Simulation summary

We ran r2SCAN+rVV10 shifted to the HSE06 gap on K2Ag2MgCl6 (R-3m) and found that its RI at 589 nm (polarization ⊥ c) is 1.75 and its refractive index along the c axis at 589 nm is 1.69.